First-principles data

Task: estimate the rev-vdW-DF2 result for NH₂ adsorbed on the bare (110) facet of Mo (adsorbed without dissociation, 0.89/nm²).
Answer: shortest bond length between an N atom of the adsorbate and an Mo atom of the surface 2.17 Å